Calculated properties

Task: estimate the r²SCAN result for an α-In2Se3-type monolayer of AlInSSe2 with Se-Al-S-In-Se stacking from the bottom (the polar form is the one with its fourfold metal below, uniform polarization reversal at fixed lattice) (remark: not checked against measurements).
Answer: polarization switching barrier starting from the polar form 433.50 meV per 5-atom cell and switching barrier, reversed → polar form 59.25 meV per 5-atom cell

Q: What does r²SCAN give for Ga2Se2Te monolayer, α-In2Se3 structure, selenium-gallium-selenium-gallium-tellurium from the bottom (the polar form is the one with its fourfold metal below, uniform polarization reversal at fixed lattice) (remark: not checked against measurements; the polar form's well is very shallow, if it has one; the gap closes away from the polar form, so it's sensitive to the k-mesh)?
A: The polarization switching barrier starting from the polar form is 32.71 meV per 5-atom cell and the switching barrier, reversed → polar form is 14.04 meV per 5-atom cell.

Q: What does HSE06 on r2SCAN+rVV10 geometries give for an α-In2Se3-type monolayer of AlInSe2Te with Se-Al-Te-In-Se stacking from the bottom (the polar form is the one with its fourfold metal below, uniform polarization reversal at fixed lattice) (remark: not checked against measurements; rough at this method's coarser settings; not at this method's own saddle)?
A: The polarization switching barrier starting from the polar form is 8.77 meV per 5-atom cell.